Crystal	Space group	Method	Cell volume per atom [Å3/atom]
tetragonal HfSb	P4/nmm	DFT-r2SCAN	23.2